First-principles data

RPBE on rescaled r2SCAN geometries run on Ag (#225), freestanding 0.73 nm (110) film, conduction along [1-10] at 300 K, 5 atomic planes thick (remark: not checked against measurements) finished: ballistic-limit G/W (chemical potential shift Δμ = -0.2 eV) = 8.32 G₀/nm, ballistic-limit G/W (chemical potential shift Δμ = -0.1 eV) = 8.48 G₀/nm, ballistic-limit G/W (chemical potential shift Δμ = +0.1 eV) = 8.74 G₀/nm, ballistic-limit G/W (chemical potential shift Δμ = +0.2 eV) = 8.90 G₀/nm
r2SCAN run on W (#229), freestanding 0.67 nm (110) film, 3 atomic layers thick, top surface covered by an ordered oxygen overlayer at 7 atoms nm⁻², T = 300 K, current ∥ [001] (remark: not checked against measurements) finished: ballistic-limit G/W (chemical potential shift Δμ = -0.2 eV) = 7.91 G₀/nm, ballistic-limit G/W (chemical potential shift Δμ = -0.1 eV) = 7.54 G₀/nm, ballistic-limit G/W (chemical potential shift Δμ = +0.1 eV) = 8.10 G₀/nm, ballistic-limit G/W (chemical potential shift Δμ = +0.2 eV) = 8.14 G₀/nm
PBEsol + non-self-consistent spin-orbit coupling on rescaled r2SCAN geometries run on NbAs (I41md), free-standing 1.18 nm thick (001) film, 8 atomic layers, unlike faces with the top one Nb-terminated, with 8.3 H atoms/nm² adsorbed in an ordered layer on the top face, 300 K, current along the less conductive in-plane <100> axis (remark: not checked against measurements; functionals differ widely on its moments) finished: ballistic-limit G/W (chemical potential shift Δμ = -0.2 eV) = 5.50 G₀/nm, ballistic-limit G/W (chemical potential shift Δμ = -0.1 eV) = 5.21 G₀/nm, ballistic-limit G/W (chemical potential shift Δμ = +0.1 eV) = 3.65 G₀/nm, ballistic-limit G/W (chemical potential shift Δμ = +0.2 eV) = 2.24 G₀/nm
RPBE on rescaled r2SCAN geometries run on Rh (#225), freestanding 0.76 nm (100) film, 4 atomic layers thick, top surface covered by an ordered hydrogen overlayer at 6.9 atoms nm⁻², T = 300 K, current ∥ [001] (remark: not checked against measurements; functionals differ widely on its moments) finished: Sharvin conductance per unit width = 19.0 G₀/nm, ballistic Landauer conductance per cross-sectional area G/A = 1.91 ×10¹⁵ S/m², specific ballistic conductance (G/A) divided by its bulk value = 0.821, electrical conductivity normalized to the bulk value for the same constant relaxation time = 0.473, ballistic conductance relative to the clean film along the same crystal direction = 0.919
r2SCAN run on Ru (#194), freestanding 0.68 nm (11-20) film, conduction along [0001] at 300 K, 5 atomic planes thick (remark: not checked against measurements; magnetic here, unlike the bulk, perhaps spuriously; functionals differ widely on its moments) finished: Sharvin conductance per unit width = 9.70 G₀/nm, ballistic Landauer conductance per cross-sectional area G/A = 1.11 ×10¹⁵ S/m², specific ballistic conductance (G/A) divided by its bulk value = 0.661, electrical conductivity normalized to the bulk value for the same constant relaxation time = 0.406, majority-spin ballistic conductance fraction G_maj/(G_maj + G_min) = 50 %
RPBE on rescaled r2SCAN geometries run on rhodium silicide (RhSi) (#62), freestanding 0.31 nm (010) film, conduction along [100] at 300 K, 2 atomic planes thick (remark: not checked against measurements; very sensitive to the Fermi level) finished: ballistic-limit G/W (chemical potential shift Δμ = -0.2 eV) = 2.52 G₀/nm, ballistic-limit G/W (chemical potential shift Δμ = -0.1 eV) = 2.42 G₀/nm, ballistic-limit G/W (chemical potential shift Δμ = +0.1 eV) = 1.57 G₀/nm, ballistic-limit G/W (chemical potential shift Δμ = +0.2 eV) = 2.19 G₀/nm
RPBE on rescaled r2SCAN geometries run on IrAl (Pm-3m), free-standing 3.14 nm thick (100) film, 21 atomic layers, both faces Al-terminated, 300 K, current along [011] (remark: not checked against measurements) finished: Sharvin conductance per unit width = 14.9 G₀/nm, ballistic Landauer conductance per cross-sectional area G/A = 0.362 ×10¹⁵ S/m², specific ballistic conductance (G/A) divided by its bulk value = 1.13, electrical conductivity normalized to the bulk value for the same constant relaxation time = 0.953, majority-spin ballistic conductance fraction G_maj/(G_maj + G_min) = 56 %
RPBE on rescaled r2SCAN geometries run on Os (#194), freestanding 1.1 nm (11-20) film, conduction along [0001] at 300 K, 8 atomic planes thick (remark: not checked against measurements; the relaxation wasn't fully converged; functionals differ widely on its moments) finished: Sharvin conductance per unit width = 15.4 G₀/nm, ballistic Landauer conductance per cross-sectional area G/A = 1.08 ×10¹⁵ S/m², specific ballistic conductance (G/A) divided by its bulk value = 0.761, electrical conductivity normalized to the bulk value for the same constant relaxation time = 0.362
PBEsol on rescaled r2SCAN geometries run on tantalum nitride (TaN) (#187), freestanding 1.76 nm (11-20) film, conduction along [1-100] at 300 K, 12 atomic planes thick (remark: not checked against measurements) finished: ballistic-limit G/W (chemical potential shift Δμ = -0.2 eV) = 4.60 G₀/nm, ballistic-limit G/W (chemical potential shift Δμ = -0.1 eV) = 3.98 G₀/nm, ballistic-limit G/W (chemical potential shift Δμ = +0.1 eV) = 3.65 G₀/nm, ballistic-limit G/W (chemical potential shift Δμ = +0.2 eV) = 3.93 G₀/nm
PBEsol on rescaled r2SCAN geometries run on Mo (Im-3m), free-standing 1.78 nm thick (110) film, 8 atomic layers, 300 K, current along [1-1-1] (remark: not checked against measurements) finished: ballistic-limit G/W (chemical potential shift Δμ = -0.2 eV) = 30.5 G₀/nm, ballistic-limit G/W (chemical potential shift Δμ = -0.1 eV) = 30.9 G₀/nm, ballistic-limit G/W (chemical potential shift Δμ = +0.1 eV) = 32.9 G₀/nm, ballistic-limit G/W (chemical potential shift Δμ = +0.2 eV) = 35.4 G₀/nm
PBEsol on rescaled r2SCAN geometries run on intermetallic Al3Sc (#221), freestanding 1.18 nm (111) film, 5 atomic layers thick, top surface covered by an ordered fluorine overlayer at 3.5 atoms nm⁻², T = 300 K, current ∥ [10-1] (remark: not checked against measurements) finished: ballistic-limit G/W (chemical potential shift Δμ = -0.2 eV) = 5.50 G₀/nm, ballistic-limit G/W (chemical potential shift Δμ = -0.1 eV) = 4.40 G₀/nm, ballistic-limit G/W (chemical potential shift Δμ = +0.1 eV) = 4.26 G₀/nm, ballistic-limit G/W (chemical potential shift Δμ = +0.2 eV) = 4.65 G₀/nm
r2SCAN run on cobalt silicide (CoSi2) (#225), freestanding 1.24 nm (100) film, conduction along [011] at 300 K, ordered array of 7.1 fluorine adatoms per nm² on the upper face of 9 atomic layers ending in silicon on both sides (remark: not checked against measurements) finished: Sharvin conductance per unit width = 12.9 G₀/nm, ballistic Landauer conductance per cross-sectional area G/A = 0.805 ×10¹⁵ S/m², specific ballistic conductance (G/A) divided by its bulk value = 1.01, electrical conductivity normalized to the bulk value for the same constant relaxation time = 0.788, ballistic conductance relative to the clean film along the same crystal direction = 0.966
PBEsol on rescaled r2SCAN geometries run on intermetallic RhAl (#221), freestanding 0.63 nm (110) film, 3 atomic layers thick, top surface covered by an ordered hydrogen overlayer at 8 atoms nm⁻², T = 300 K, current ∥ [1-10] (remark: not checked against measurements) finished: ballistic-limit G/W (chemical potential shift Δμ = -0.2 eV) = 4.89 G₀/nm, ballistic-limit G/W (chemical potential shift Δμ = -0.1 eV) = 5.27 G₀/nm, ballistic-limit G/W (chemical potential shift Δμ = +0.1 eV) = 4.55 G₀/nm, ballistic-limit G/W (chemical potential shift Δμ = +0.2 eV) = 4.17 G₀/nm
RPBE on rescaled r2SCAN geometries run on nickel silicide (NiSi) (#62), freestanding 3.07 nm (100) film, 48-atomic-layer slab, both surfaces Si-terminated, unrelaxed spacing of 0.87 Å to the subsurface Ni layer, T = 300 K, transport along [010] (remark: not checked against measurements) finished: Sharvin conductance per unit width = 19.4 G₀/nm, ballistic Landauer conductance per cross-sectional area G/A = 0.483 ×10¹⁵ S/m², specific ballistic conductance (G/A) divided by its bulk value = 0.858, electrical conductivity normalized to the bulk value for the same constant relaxation time = 0.602
PBEsol on rescaled r2SCAN geometries run on intermetallic NiAl (#221), freestanding 0.74 nm (111) film, conduction along [10-1] at 300 K, ordered array of 7.1 fluorine adatoms per nm² on the upper face of 9 atomic layers ending in aluminum on both sides (remark: not checked against measurements) finished: Sharvin conductance per unit width = 8.85 G₀/nm, ballistic Landauer conductance per cross-sectional area G/A = 0.922 ×10¹⁵ S/m², specific ballistic conductance (G/A) divided by its bulk value = 0.894, electrical conductivity normalized to the bulk value for the same constant relaxation time = 0.814, ballistic conductance relative to the clean film along the same crystal direction = 0.913
PBEsol + non-self-consistent spin-orbit coupling on rescaled r2SCAN geometries run on Ir (Fm-3m), free-standing 1.73 nm thick (100) film, 9 atomic layers, 300 K, current along [011] (remark: not checked against measurements) finished: ballistic-limit G/W (chemical potential shift Δμ = -0.2 eV) = 31.1 G₀/nm, ballistic-limit G/W (chemical potential shift Δμ = -0.1 eV) = 31.2 G₀/nm, ballistic-limit G/W (chemical potential shift Δμ = +0.1 eV) = 32.3 G₀/nm, ballistic-limit G/W (chemical potential shift Δμ = +0.2 eV) = 33.2 G₀/nm
PBEsol + non-self-consistent spin-orbit coupling on rescaled r2SCAN geometries run on platinum silicide (PtSi) (#62), freestanding 0.54 nm (010) film, conduction along [100] at 300 K, 3 atomic planes thick (remark: not checked against measurements) finished: Sharvin conductance per unit width = 3.79 G₀/nm, ballistic Landauer conductance per cross-sectional area G/A = 0.545 ×10¹⁵ S/m², specific ballistic conductance (G/A) divided by its bulk value = 1.21, electrical conductivity normalized to the bulk value for the same constant relaxation time = 0.755
PBEsol on rescaled r2SCAN geometries run on titanium silicide (TiSi2) (#70), freestanding 1.7 nm (001) film, lattice parameters ordered a < b < c, thickness 8 atomic layers, top face covered with an ordered layer of adsorbed fluorine at 5.1 atoms/nm², [100] transport at 300 K (remark: not checked against measurements) finished: Sharvin conductance per unit width = 10.1 G₀/nm, ballistic Landauer conductance per cross-sectional area G/A = 0.459 ×10¹⁵ S/m², specific ballistic conductance (G/A) divided by its bulk value = 0.683, electrical conductivity normalized to the bulk value for the same constant relaxation time = 0.500, ballistic conductance relative to the clean film along the same crystal direction = 0.889
PBEsol + non-self-consistent spin-orbit coupling on rescaled r2SCAN geometries run on intermetallic RuAl (#221), freestanding 1.9 nm (110) film, conduction along [1-10] at 300 K, 9 atomic planes thick (remark: not checked against measurements; functionals differ widely on its moments) finished: Sharvin conductance per unit width = 20.9 G₀/nm, ballistic Landauer conductance per cross-sectional area G/A = 0.855 ×10¹⁵ S/m², specific ballistic conductance (G/A) divided by its bulk value = 0.640, electrical conductivity normalized to the bulk value for the same constant relaxation time = 0.496
RPBE on rescaled r2SCAN geometries run on Cu (#225), freestanding 0.62 nm (111) film, 3 atomic layers thick, top surface covered by an ordered hydrogen overlayer at 9 atoms nm⁻², T = 300 K, current ∥ [1-21] (remark: not checked against measurements) finished: ballistic-limit G/W (chemical potential shift Δμ = -0.2 eV) = 7.37 G₀/nm, ballistic-limit G/W (chemical potential shift Δμ = -0.1 eV) = 6.68 G₀/nm, ballistic-limit G/W (chemical potential shift Δμ = +0.1 eV) = 5.86 G₀/nm, ballistic-limit G/W (chemical potential shift Δμ = +0.2 eV) = 6.56 G₀/nm
PBEsol + non-self-consistent spin-orbit coupling on rescaled r2SCAN geometries run on molybdenum silicide (MoSi2) (#139), freestanding 3.13 nm (001) film, 24-atomic-layer slab, both surfaces Si-terminated, unrelaxed spacing of 1.29 Å to the subsurface Mo layer, T = 300 K, transport along [010] (remark: not checked against measurements) finished: Sharvin conductance per unit width = 7.32 G₀/nm, ballistic Landauer conductance per cross-sectional area G/A = 0.182 ×10¹⁵ S/m², specific ballistic conductance (G/A) divided by its bulk value = 1.55, electrical conductivity normalized to the bulk value for the same constant relaxation time = 1.28
PBEsol on rescaled r2SCAN geometries run on MoP (P-6m2), free-standing 0.65 nm thick (11-20) film, 4 atomic layers, 300 K, current along [1-100] (remark: not checked against measurements) finished: Sharvin conductance per unit width = 3.22 G₀/nm, ballistic Landauer conductance per cross-sectional area G/A = 0.388 ×10¹⁵ S/m², specific ballistic conductance (G/A) divided by its bulk value = 0.626, electrical conductivity normalized to the bulk value for the same constant relaxation time = 0.234
PBEsol run on intermetallic CoAl (#221), freestanding 3.99 nm (110) film, conduction along [1-10] at 300 K, 20 atomic planes thick (remark: not checked against measurements) finished: Sharvin conductance per unit width = 19.3 G₀/nm, ballistic Landauer conductance per cross-sectional area G/A = 0.374 ×10¹⁵ S/m², specific ballistic conductance (G/A) divided by its bulk value = 0.857, electrical conductivity normalized to the bulk value for the same constant relaxation time = 0.711
r2SCAN run on niobium phosphide (NbP) (#109), freestanding 0.67 nm (100) film, conduction along [001] at 300 K, 4 atomic planes thick (remark: not checked against measurements) finished: ballistic-limit G/W (chemical potential shift Δμ = -0.2 eV) = 1.50 G₀/nm, ballistic-limit G/W (chemical potential shift Δμ = -0.1 eV) = 1.45 G₀/nm, ballistic-limit G/W (chemical potential shift Δμ = +0.1 eV) = 2.93 G₀/nm, ballistic-limit G/W (chemical potential shift Δμ = +0.2 eV) = 2.65 G₀/nm